DFT results

| crystal | system | method | remark | pseudocubic short-axis length [Å] | pseudocubic lattice parameter bpc, with apc ≤ bpc ≤ cpc [Å] | largest of the three pseudocubic cell lengths [Å] |
|---|---|---|---|---|---|---|
| ZrO2 in the tetragonal P42/nmc phase with 6.25% scandium and 3.12% molybdenum substitution on the cation sublattice | zero stress, one Zr29Sc2MoO64 special quasirandom structure (SQS) | r²SCAN | not checked against measurements | 5.091 | 5.092 | 5.218 |
| P21/c HfO2 with 6.25% of the cations replaced by In and 6.25% by Nb | zero stress, one Hf28In2Nb2O64 special quasirandom structure (SQS) | DFT-LDA | not checked against measurements | 5.045 | 5.141 | 5.212 |
| non-polar orthorhombic (Pbcn) HfO2 with Gd on 6.25% of the cation sites and compensating vacancies on 1.56% of the O sites | stress-free, one quasi-random Hf30Gd2O63 cell | r2SCAN+rVV10 | not checked against measurements | 4.970 | 5.197 | 5.630 |
| o-HfO2 (Pca2₁, polar) with 1.56% of O sites vacant and uncompensated | Hf32O63 cell, energetically most favorable orientation of this phase when held to the polar phase's (001) plane at -2% equibiaxial strain | GGA-PBEsol | not checked against measurements | 4.916 | 5.122 | 5.241 |
| tetragonal Hf0.5Zr0.5O2 (P42/nmc) whose cation sites are 6.25% La and 3.12% Si and whose O sites are 1.56% vacant for charge compensation | zero stress, one Zr15Hf14La2SiO63 special quasirandom structure (SQS) | r²SCAN | not checked against measurements | 5.119 | 5.120 | 5.206 |
| P42/nmc tetragonal HfO2 containing 6.25% tin on the metal sites | zero stress, one Hf30Sn2O64 special quasirandom structure (SQS) | r2SCAN+rVV10 | not checked against measurements | 5.056 | 5.057 | 5.204 |
| tetragonal (P42/nmc) ZrO2 with Ni on 6.25% of the cation sites and compensating vacancies on 3.12% of the O sites | stress-free, one quasi-random Zr30Ni2O62 cell | DFT-LDA | not checked against measurements | 5.019 | 5.024 | 5.080 |
| antipolar o-ZrO2 (Pbca) containing 6.25% La and 6.25% Gd on a cation basis plus compensating V_O on 3.12% of the O sublattice | zero stress, one Zr28La2Gd2O62 special quasirandom structure (SQS) | GGA-PBEsol | not checked against measurements | 5.130 | 5.144 | 5.255 |
| aluminum and germanium co-doped monoclinic ZrO2 (P21/c) on 6.25% and 3.12% of cation sites respectively, with 1.56% of O sites vacant for charge compensation | zero stress, one Zr29Al2GeO63 special quasirandom structure (SQS) | HSE | not checked against measurements | 5.112 | 5.143 | 5.329 |
| P42/nmc tetragonal Hf0.5Zr0.5O2 containing 6.25% cerium on the metal sites | on a (001) polar-phase template at -2% epitaxial strain, in its own energetically favored orientation, one Hf15Zr15Ce2O64 quasirandom configuration | r2SCAN+rVV10 | not checked against measurements | 4.965 | 5.131 | 5.165 |
| monoclinic (P21/c) HfO2 with Er on 12.5% of the cation sites and compensating vacancies on 3.12% of the O sites | stress-free, one quasi-random Hf28Er4O62 cell | DFT-LDA | not checked against measurements | 5.097 | 5.151 | 5.248 |
| monoclinic (P21/c) Hf0.5Zr0.5O2 with Gd on 6.25% of the cation sites and compensating vacancies on 1.56% of the O sites | clamped to the polar phase's (001) plane at -3% biaxial strain, in its own lowest orientation, one quasi-random Hf15Zr15Gd2O63 cell | GGA-PBEsol | not checked against measurements | 4.901 | 5.101 | 5.448 |
| antipolar o-ZrO2 (Pbca) containing 6.25% La and 6.25% Al on a cation basis plus compensating V_O on 3.12% of the O sublattice | zero stress, one Zr28La2Al2O62 special quasirandom structure (SQS) | r2SCAN+rVV10 | not checked against measurements | 5.072 | 5.125 | 5.214 |
| tetragonal P42/nmc phase of ZrO2 with 12.5% Ce on cation sites, the dopants filling neighbouring cation planes one after another, planes normal to the polar phase's b axis | Zr28Ce4O64 periodic cell, no epitaxial constraint, relaxed lattice | HSE | not checked against measurements | 5.118 | 5.121 | 5.235 |
| monoclinic (P21/c) Hf0.5Zr0.5O2 with Ce on 12.5% of the cation sites | clamped to the polar phase's (111) plane at +2% biaxial strain, in its own lowest orientation, one quasi-random Hf14Zr14Ce4O64 cell | r²SCAN | not checked against measurements | 5.033 | 5.179 | 5.373 |
| monoclinic (P21/c) ZrO2 with Sc on 6.25% of the cation sites and Nb on 6.25% of the cation sites | stress-free, one quasi-random Zr28Sc2Nb2O64 cell | GGA-PBEsol | not checked against measurements | 5.111 | 5.195 | 5.282 |